First-principles data

Q: What does LAK on r2SCAN geometries give for a Ga atom (bonded to 5 O; 3.50 Å from the defect) at an O vacancy with two H 4.2 and 7.2 Å away (charge +2; as one H on metal and a hydroxyl; the missing O was bonded to 3 Ga; the metals nearest to the vacant site are Ga at 1.9 Å, Ga at 2.2 Å, Ga at 2.3 Å, Ga at 3.0 Å and Ga at 3.0 Å) in amorphous In-Ga oxide (In:Ga = 1:5) (remark: such values missed their lab check; a learned potential made the glass)?
A: The quadrupole interaction constant C_Q of the ⁷¹Ga nucleus is 16.1 MHz.